First-principles data

PBEsol on r²SCAN geometries gives manganese diffusion by exchange with a vacancy in TiSi2 in Cmcm (on the Ti site, paired with a V_Ti, axes a < c < b) a magnetic moment of Mn (at the transition state) of 0.58 μB.

PBEsol on r²SCAN geometries predicts that Mn migration by the interstitial mechanism in Ti3SiC2 in P63/mmc has a magnetic moment of Mn (in the lowest state) of 0 μB.

RPBE on r²SCAN geometries gives Mn on V's site in V2N in P-31m a magnetic moment of Mn of 2.14 μB.